Computed values

| crystal | system | method | remark | result |
|---|---|---|---|---|
| amorphous SiO₂ bearing 4.1 OH groups per square nanometer | W atom (in a molecule with no bond to the surface; bonded to 6 Cl) of intact adsorbed WCl6, at a coverage of 0.69/nm² | PBEsol ΔSCF on r²SCAN+rVV10 geometries | its lab check passed, but had no case like this; one small patch, and a learned potential made the glass; the surface is metastable, as it has a lower form; its calibration, in a metal, may not carry over; less sure, as electrons probably drifted into a level that the hole pulls down; functionals disagree widely; less sure for a transition metal in a compound | W 4f7/2 BE (vs. E_vac of the adsorbate-free surface, one-point calibration to experiment) 41.99 eV |
| amorphous-phase TiSi₂O₆ | one HCl molecule, at one cell's bottleneck, in a ring of 1 Ti, 7 Si and 8 O atoms, centred 1.76 Å from the nearest atom of the undisturbed glass, closest contact H to O 1.69 Å, at the transition state | r²SCAN+rVV10 | a learned potential made the glass; bonds of the glass change; for the intact gas, which may also react with the glass; counted from a lower form of the glass | total Bader charge of the molecule -0.01 e; length of the intramolecular bond (r_intra) 1.305 angstrom; max. glass-atom displacement 0.87 angstrom; E_strain (glass) 1.50 eV |